DFT results

AsP (space group C2/m, no. 12), As vacancy / HSE06 / transition level above valence band (0/-1) 0.07 eV / transition level below conduction band (0/-1) 0.20 eV
Mg4Se3S (space group Pmn21), interstitial H / HSE06 / transition level above valence band (+1/-1) 2.15 eV / transition level below conduction band (+1/-1) 1.71 eV